DFT results

LDA run on rhombohedral AgNiCo₃Nb [R3m, no. 160] finished: volume = 11.8 Å³/atom
PBEsol run on tetragonal NbTa₂Sb [P4₂/mmc, no. 131], Cr(Nb), substitution level 1/8 finished: substitution energy = 0.96 eV
MS-PBEl run on CoTi₂, (001) thin film, t_film ≈ 10 Å, surface ∥ parent {100}_cubic, outermost Ti → Zr finished: work function = 3.73 eV
HSE06 run on Co2NiCu3 [P3m1], (11-20) surface, 3.7 Å film finished: work function = 4.13 eV